formula	system	theory	remark	result
amorphous In-Ga-Zn oxide (In:Ga:Zn = 1:3:2)	O atom (of those within 4 Å) whose 1s level changes most at an O vacancy holding one H (charge +1)	LAK ΔSCF on r²SCAN geometries	not checked against measurements; a learned potential made the glass; without the cell's charged background, about 0.2 eV higher per unit of positive charge; some sites include a lasting rearrangement of the glass	average O 1s chemical shift from the mean oxygen binding energy in the defect-free film (24 sites) 0.33 eV; O 1s core-level binding energy shift relative to the O average in the defect-free film (minimum over 24 sites) -0.87 eV; O 1s core-level binding energy shift relative to the O average in the defect-free film (maximum over 24 sites) 1.15 eV; ΔEB(O 1s) averaged over the 6 sites with a first coordination shell of 2 Ga and 1 Zn, measured from the mean O value in the film without defects 0.13 eV; ΔEB(O 1s) averaged over the 3 sites with a first coordination shell of 1 In and 2 Ga, measured from the mean O value in the film without defects 0.48 eV
theta-Al2O3	Va_O-H_i associate, charge 0, spin 1/2, on the O site with 3 Al at a mean 1.79 Å, about Cs symmetry, nucleus: O with 3 Al at 1.76 to 1.86 Å, 1.76 Å from the atom with the most spin, mean of 2 alike	r²SCAN on HSE06 geometries	this charge is never the stable one; in a test radical the isotropic part was over 25% off the all-electron value	¹⁷O Fermi contact term -49.8 MHz; electron–nuclear dipolar coupling constant T for ¹⁷O (A∥ = A_iso + 2T) -5.56 MHz
gas-phase oxidative addition Mo(EtCp)2 + H2O → MoH(EtCp)2(OH)	-	ωB97X-D3(BJ)	-	distance in the product between the formerly bonded O and H atoms 2.39 Å; BO_Mayer(O–H) of the broken bond in the product 0.00; newly formed Mo–O bond distance in the product 2.03 Å; Mayer bond order of the new Mo-O bond in the product 0.83; newly formed Mo–H bond distance in the product 1.66 Å; Mayer bond order of the new Mo-H bond in the product 0.85
InAs (F-43m) at a substitutional Tl doping level of 2.8×10²⁰ cm⁻³ (In-site dopant fraction x = 1.56%)	neutral dopants in a periodic supercell, lattice constants fixed at the undoped r2SCAN+rVV10 values, without SOC	LAK on r²SCAN geometries	not checked against measurements	conduction band velocity normalized to the undoped band's at the level one electron per dopant would reach (corrected for the dopant array's band folding) 0.98; Bloch character of the unfolded conduction band at the filling level for one electron per dopant atom 97 %; thallium admixture in the conduction band at the level reached if each dopant gave one electron 6.5 %; projected weight of the undoped conduction band on the atom to be replaced, at the level one electron per dopant would reach 0.9 %